Calculated properties

Ba4Sr2Ca3 (space group C2/m), (100) surface, 9.4 Å film by hybrid DFT (HSE06) (remark: doubtful: it includes the strain energy of another functional's geometry) => surface energy σ 0.36 J/m²
Bi$_2$S$_2$Te (space group Fmmm) by DFT (r2SCAN) => density of states N(E) averaged over approximately E$_F$ ± 0.4 eV 0.461 states/eV per atom
BiGeLa$_4$Te$_2$ (space group P2/m), Sb$_\text{Bi}$ defect, 1 out of 4 by PET-MAD-S 1.6 (machine-learned potential) => substitution energy E$_{sub}$ -0.53 eV
Se$_8$VW$_3$ (space group P$\bar{6}$m2), I$_\text{Se}$ defect (site 3 of 4), 1 out of 24 by rev-vdW-DF2 => density of states N(E) averaged over approximately E$_F$ ± 0.4 eV 0.245 states/eV per atom, DOS spin polarization near E$_F$ -13.60 %, total spin magnetic moment of the cell 1.919 μB, maximum site-projected spin moment 0.623 μB